Calculated properties

At the EAM (force field) level, W₂Mo(010) surface [Fmmm, No. 69] (4.5 Å thin film) shows a surface formation energy of 2.42 J/m².
According to r2SCAN, WMo(001) surface [Imma, No. 74] (17.8 Å thin film) has a surface formation energy of 3.24 J/m².
According to PBEsol, MoAlSi(0001) surface [P3₂12, No. 153] (8.8 Å thin film) has a surface formation energy of 2.30 J/m².
At the r2SCAN level, HfZrO₄(100) surface [P2₁, No. 4] (15.3 Å thin film) shows a surface formation energy of 1.81 J/m².